## HfCu2 (P6/mmm), under biaxial strain of +2.25% in the (0001) plane, other dimensions fixed
HSEsol results
remark: doubtful
E_strain: 16.08 meV atom⁻¹

## hexagonal-diamond Ge, under +4.5% shear between [0001] and [11-20]
Tersoff (force field) results
E_strain: 7.596 meV atom⁻¹
τ: 2.368 GPa

## CsAuSe3 (C2/c), +2.4% shear strain between [001] and [010]
PBEsol results
E_strain: 0.243 meV atom⁻¹
τ: 0.108 GPa

## Mg2SnPbS2Se2 (Cm), -1% uniaxial strain along [001]
PBEsol results
E_strain: 0.334 meV atom⁻¹
uniaxial stress (+ tensile, − compressive): -0.476 GPa

## WSSe (P-6m2), under +2.4% shear between [1-100] and [0001]
r²SCAN+D3(BJ) results
E_strain: 0.585 meV atom⁻¹
τ: 0.398 GPa

## ordered In0.6Al0.4P0.4As0.6 (R3m), -1% (0001) biaxial strain
PET-OMat-S+D3(BJ) (machine-learned potential) results
E_strain: 2.174 meV atom⁻¹
⟨σ∥⟩ (tension positive): -1.393 GPa

## M'-type YTaO4, -1.5% (010) biaxial strain
PBEsol results
E_strain: 6.147 meV atom⁻¹
⟨σ∥⟩ (tension positive): -5.531 GPa

## ordered CuGaS0.5Te1.5 (C2), under biaxial strain of +2% in the (001) plane, other dimensions fixed
r²SCAN results
E_strain: 8.331 meV atom⁻¹
⟨σ∥⟩ (tension positive): 2.550 GPa

## CoPS (Pmn21), +1% uniaxial strain along [100]
optB88-vdW results
E_strain: 0.895 meV atom⁻¹
uniaxial stress (+ tensile, − compressive): 2.200 GPa

## ordered Al0.5Ga0.5Sb0.25As0.75 (Pmm2), under biaxial strain of +1.5% in the (001) plane, other dimensions fixed
r²SCAN results
E_strain: 5.165 meV atom⁻¹
⟨σ∥⟩ (tension positive): 2.193 GPa

## Li2LaAlO4 (I-42m), +1.6% (110) biaxial strain
MACE-MPA-0 (machine-learned potential) results
E_strain: 2.605 meV atom⁻¹
⟨σ∥⟩ (tension positive): 2.178 GPa

## VPt3 (Pm-3m), +1% uniaxial strain parallel to [111]
PET-OMat-S (machine-learned potential) results
E_strain: 1.380 meV atom⁻¹
uniaxial stress (+ tensile, − compressive): 2.970 GPa

## Si2N2O (Cmc21), -0.8% (100) biaxial strain
r²SCAN results
E_strain: 1.400 meV atom⁻¹
⟨σ∥⟩ (tension positive): -2.364 GPa

## B1 PbTe, +1.2% uniaxial strain parallel to [111]
r²SCAN results
E_strain: 0.645 meV atom⁻¹
uniaxial stress (+ tensile, − compressive): 0.499 GPa

## HfMo2O8 (P-3m1), -1.2% biaxial strain in the (0001) plane
r²SCAN+D3(BJ) results
E_strain: 1.749 meV atom⁻¹
⟨σ∥⟩ (tension positive): -1.459 GPa

## Cs3Ag2Cl2Br3 (I4/mmm), -2% uniaxial strain parallel to [110]
r²SCAN results
E_strain: 1.664 meV atom⁻¹
uniaxial stress (+ tensile, − compressive): -0.732 GPa

## chalcopyrite AgGaS2, -1.5% (110) biaxial strain
PET-OMat-S (machine-learned potential) results
E_strain: 2.936 meV atom⁻¹
⟨σ∥⟩ (tension positive): -1.474 GPa

## AlBAs2 (P-4m2), -0.5% (001) biaxial strain
AM05 results
E_strain: 0.481 meV atom⁻¹
⟨σ∥⟩ (tension positive): -0.860 GPa

## InAlGa2TeSe3 (Cm), +1.6% biaxial strain in the (100) plane, other dimensions held
LDA results
E_strain: 4.325 meV atom⁻¹
⟨σ∥⟩ (tension positive): 1.568 GPa

## Zr2N2S (P-3m1), -2.4% uniaxial strain parallel to [0001]
r²SCAN results
E_strain: 6.003 meV atom⁻¹
uniaxial stress (+ tensile, − compressive): -5.311 GPa

## ordered CuIn0.5Ga0.5Te2 (I-42m), +1% (001) biaxial strain
r²SCAN results
E_strain: 1.175 meV atom⁻¹
⟨σ∥⟩ (tension positive): 0.647 GPa

## BaZnO2 (P3121), -1.2% uniaxial strain along [0001]
rigid-ion Morse (force field) results
E_strain: 0.445 meV atom⁻¹
uniaxial stress (+ tensile, − compressive): -0.702 GPa

## rock-salt BaO, under +1.5% shear between [001] and [110]
r²SCAN results
E_strain: 0.524 meV atom⁻¹
τ: 0.517 GPa

## GeSi2 (I-4m2), -3% (001) biaxial strain
SCAN results
E_strain: 21.74 meV atom⁻¹
⟨σ∥⟩ (tension positive): -5.748 GPa